N12 run on Ca3Sn2PbSe6 (C2/m) finished: atomic volume = 27 A^3/atom
r2SCAN+D3(BJ) run on HfSn2S5Se (Cm), under uniaxial strain of -4.5% in the [001] direction (remark: without LO-TO splitting) finished: highest Γ-point phonon frequency = 335 1/cm
MACE-MPA-0 (machine-learned potential) run on CuZnHgBSe4 (I-4) finished: B_0 = 63 GPa
PBEsol run on Ag2SiS3 (Cc), pressurized to 4 GPa finished: theoretical minimum direct band gap = 1.560 eV
HSEsol run on Ti2ZnPb (P4/mmm) finished: theoretical E_g = 0.0 eV
r²SCAN run on SrCdZn (P4/nmm) finished: theoretical density = 5.385 g/cc, mean nearest-neighbor separation = 3.017 angstrom, lattice parameter a = 4.602 angstrom, cell length c = 7.729 angstrom, average Cd-site bond length (12 nearest neighbors) = 3.182 angstrom
PBEsol run on LaCo2Ga2B (P4/mmm), sheared by +2.25% between the [100] and [001] axes finished: lowest zone-centre optic mode frequency (negative when imaginary) = 109.4 1/cm
r²SCAN run on Pt4Pd6LiNi (I4/mmm) finished: theoretical density = 14.31 g/cc, mean nearest-neighbor separation = 2.662 angstrom, lattice parameter a = 3.902 angstrom, cell length c = 22.62 angstrom, average Ni-site bond length (12 nearest neighbors) = 2.630 angstrom
LDA run on AgNi3Al4 (Cmmm) finished: DOS within ~0.2 eV of E_F = 0.316 states/eV per atom
DD-PBE0 run on Ba2AsPS6 (R3), lattice fixed to that of Ca2AsPS6 finished: theoretical minimum direct band gap = 2.530 eV
PET-MAD-S 1.6 (machine-learned potential) run on CsRbAg2BrCl3 (Cm) finished: lowest zone-centre optic mode frequency (negative when imaginary) = 31.76 1/cm
r²SCAN run on AlB3N4 (P-4m2) finished: lattice parameter a = 2.669 angstrom, cell length c = 7.763 angstrom, theoretical density = 3.467 g/cc, mean nearest-neighbor separation = 1.625 angstrom